DFT (r2SCAN) predicts that a neutral Nb vacancy (next to 4 C and 2 N) in Ti3Nb2CN4 [I4mm] (50-atom cell) has a mean outward shift of the defect site's first shell of neighbours of 0.010 Å and a largest shift of a host atom of 0.113 Å.
DFT-PBEsol gives hexagonal N2 S1 Zr3 [P63/mmc] a density of states within about 0.4 eV of the Fermi level of 0.290 states/eV per atom.
DD-PBE0 predicts that Mo-site Fe (site 1 of 3) in monoclinic Mo3 S1 Se7 W1 [Pm] (1 in 12) has a calculated widest gap near the Fermi level of 0.537 eV, a calculated gap between filled and empty levels of 0.537 eV, a net spin moment of the cell of 2 μB and a largest spin moment on one atom of 1.730 μB.
DFT (r2SCAN) gives a neutral Mo vacancy (next to 6 S) in a sheet of Mo3 S5 Te1 (27-atom cell) (remark: doubtful) a work function of 4.95 eV.